Q: What does PBEsol give for Zn₇Ag₅La [C2, no. 5]?
A: The density of electronic states g(E) within roughly 0.4 eV on either side of the Fermi level is 0.463 states/eV per atom.

Q: What does LDA give for a neutral Cu vacancy in ScNi4Cu [F-43m] (24-atom cell)?
A: The density of electronic states g(E) within roughly 0.4 eV on either side of the Fermi level is 0.974 states/eV per atom.

Task: estimate the optB88-vdW result for GaY₈Sb₃Te₄ [R3̄m, no. 166].
Answer: density of electronic states g(E) within roughly 0.4 eV on either side of the Fermi level 0.315 states/eV per atom

Q: What does PBEsol+U give for Gd substituting for Nb in A15 Nb3Pt [Pm-3n] (1 in 24)?
A: The density of electronic states g(E) within roughly 0.4 eV on either side of the Fermi level is 1.025 states/eV per atom, the spin polarization around the Fermi energy is 0.35 %, the net magnetic moment of the simulation cell (spin only) is 7.025 Bohr magnetons and the max. atomic spin moment ms is 6.936 Bohr magnetons.

Q: What does PBEsol give for Zr substituting for Pt in Pt2Al3 [P-3m1] (1 in 18)?
A: The density of electronic states g(E) within roughly 0.4 eV on either side of the Fermi level is 0.267 states/eV per atom.

Task: estimate the r2SCAN result for Mg substituting for Al in Al₂Ti₅C₃ MAX phase (on 1 of 8 sublattice sites).
Answer: density of electronic states g(E) within roughly 0.4 eV on either side of the Fermi level 0.358 states/eV per atom

Q: What does AM05 give for GaLa₃O [C2/m, no. 12]?
A: The density of electronic states g(E) within roughly 0.4 eV on either side of the Fermi level is 0.962 states/eV per atom.

Q: What does MS2 give for Bi2Pd [Pa-3]?
A: The density of electronic states g(E) within roughly 0.4 eV on either side of the Fermi level is 0.458 states/eV per atom.